According to r2SCAN meta-GGA, the (010) surface plane of NaMoSi2O6 (space group No. 2) has a specific surface energy of 1.40 J/m^2.
According to r2SCAN+rVV10, the (010) surface plane of GeTe (space group No. 63) has a specific surface energy of 0.18 J/m^2.